DFT results

Compound; Space group; Theory; Result
Ca2CuZn2P3; P63/mmc; r2SCAN+SOC; "valence-band spin splitting Δ_v 0.00 meV; valence-band spin-splitting coefficient α 0.00 eV Å; spin-orbit-induced spin splitting in the conduction band 0.00 meV; CB spin-splitting coefficient α 0.00 eV Å"
C24H22O4; P-1, No. 2; r2SCAN+SOC; "valence-band spin splitting Δ_v 0.00 meV; valence-band spin-splitting coefficient α 0.00 eV Å; spin-orbit-induced spin splitting in the conduction band 0.00 meV; CB spin-splitting coefficient α 0.00 eV Å"
CsKNa2Te2; P4mm, No. 99; r2SCAN+SOC; "valence-band spin splitting Δ_v 0.00 meV; spin-orbit-induced spin splitting in the conduction band 0.00 meV"
KLiZnS2; I-4m2, No. 119; r2SCAN+SOC; "valence-band spin splitting Δ_v 4 meV; spin-orbit-induced spin splitting in the conduction band 0.00 meV"